First-principles data

bare Ge(100) p(2×2) surface with tilted dimers, surface Ge atom (bonded to 3 Ge, and to O of the adsorbate; 0.6 Å below the adsorbate-free surface's top heavy atom) beside intact adsorbed Si(OEt)4, θ = 0.78 nm⁻² by PBEsol ΔSCF on r2SCAN+rVV10 geometries (remark: its lab check passed, but had no case like this; a 3p hole stands in for the 3d one) → core-level Ge 3d5/2 binding energy (from the vacuum level of the adsorbate-free surface, calibrated to one measured line) 34.27 eV, core-level Ge 3d5/2 binding-energy shift (relative to the substrate's own line) 0.45 eV